Computed values

HfRhNiZn (space group I-4m2), (100) surface, 6.0 Å film by r2SCAN => average DOS within approximately ±0.2 eV of the Fermi level 0.684 states/eV per atom
SrHfO3 (space group Cmcm), Ru substituting for Sr (4-fold site), 1 in 8 by PBEsol => cell parameter a 8.061 angstrom, b lattice parameter 8.125 angstrom, c-axis length 8.127 angstrom, average distance from the dopant site to its 4 nearest neighbors 2.257 angstrom, lattice volume change on a per-atom basis -1.512 %